Computed values

PBEsol gives Zr at the Σ13 (510)[001] symmetric tilt grain boundary in bcc Mo (one solute atom per 0.76 nm²) (remark: the same calculation in r2SCAN missed its lab check) a lowest segregation energy, referenced to a substitutional site in bulk Mo (negative values favour segregation) of -1.20 eV.